Simulation summary

Within mBEEF, an orthorhombic Ca₃MgIn(001) slab (space group Cmcm, #63) (10.9 Å thick film) is found to have a work function of 3.13 eV.
Within hybrid DFT (HSE06), tetragonal Na₅HCl₄ (space group I4/mmm, #139) is found to have a calculated smallest direct gap of 5.547 eV.
Within PET-MAD-S 1.6+D3(BJ) (machine-learned potential), monoclinic LiScI₄ (space group C2/m, #12) is found to have a lowest optical phonon at the zone centre (negative if imaginary) of 54.44 cm⁻¹.
The neutral Hᵢ defect in cubic TmFe₄Cu₃O₁₂ (space group Im3̄, #204) (40-atom host supercell) was studied in DFT (r2SCAN) (remark: doubtful), where its net spin moment of the cell equals 29.31 μB.
Within HSE12s, tetragonal Ti₅In₂Sb (space group I4/mmm, #139) is found to have a density of states within about 0.2 eV of the Fermi level of 0.579 states/eV per atom.
A neutral Sc-on-Co antisite in Sc2Co3Pt (space group P63/mmc) (36-atom cell, from the pure elements) was studied in PET-OMat-S (machine-learned potential), where its formation energy equals 0.56 eV.
monoclinic Hf₂CoNi₆ (space group C2/m, #12) was studied in r²SCAN+rVV10, where its net magnetic moment equals 0.26 μB per atom.
Within DFT (PBEsol), monoclinic Hf₃Fe₈Sn (space group Cm, #8) is found to have a lattice constant a of 8.425 Å, a lattice constant b of 4.865 Å and a lattice constant c of 8.419 Å.